Calculated properties

amorphous SiO2 with 4.1 OH per nm², reaction O-H* + RuCpEt(CO)2 → O-Ru(C5H5)(CO)2* + C2H6 (RuCpEt(CO)2 = dicarbonyl(cyclopentadienyl)(ethyl)ruthenium) at a full inhibitor layer of (dimethylamino)trimethylsilane (bound by SiMe3(NMe2) + H* → SiC3H9* + C2H7N; 2.8 per nm²), less one molecule per cell,, 1.45 nm² cell
functional: rev-vdW-DF2//r²SCAN+rVV10
remark: not checked against measurements; a spectator ligand has slipped on or left its metal; one patch of a glass that a learned potential made; the slab has a lower form
TS energy relative to separated reactants: 2.11 eV
ΔE‡ (from the adsorbed state): 2.79 eV
shift of the transition-state energy by the inhibitor, inhibited less uninhibited surface, each at its best site: 1.97 eV